Computed values

* trigonal ScY2LuO6 (P3m1): r2SCAN meta-GGA effective mass of electrons 1.25 m_e
* tetragonal ZrPt2Ni (P4/mmm): HSE06 hybrid DFT lowest zone-centre optic mode frequency (negative when imaginary) 105.6 1/cm
* orthorhombic Sr5CaGeO8 (Immm): HSE06 hybrid DFT calculated VBM–CBM gap 3.29 eV
* hexagonal ZnO (P63mc), -0.5% isotropic strain within the (11-20) plane: Tersoff (force field) strain energy 0.308 meV atom⁻¹, average in-plane stress (tensile positive) -0.705 GPa